We ran HSE06 on Li-doped polar orthorhombic Hf0.5Zr0.5O2 (Pca2₁) with Li on 6.25% of cation sites and charge-compensating vacancies on 4.69% of O sites (cell and ions relaxed to zero stress, single Hf15Zr15Li2O61 SQS cell, single-domain state, 1 along the long axis, 3 along P measured from the fluorite phase) (remark: not checked against measurements; the polar phase is strongly distorted) and found that its piezoelectric strain coefficient d31 is 4.9 pm/V, its piezoelectric strain coefficient d32 is -4.7 pm/V, its piezoelectric strain coefficient d15 is 2.7 pm/V and its piezoelectric strain coefficient d24 is 11.3 pm/V.